{"formula": "Hf3Si5C8", "sg": "P3m1", "xc": "PET-MAD-S 1.6 (machine-learned potential)", "lowest optical phonon at the zone centre (negative if imaginary) [cm⁻¹]": 29.78}
{"formula": "3R-MoSe2", "sg": "R3m", "case": "-2% uniaxial strain along [11-20]", "xc": "r2SCAN+D3(BJ)", "volume [Å³ per atom]": 20.2}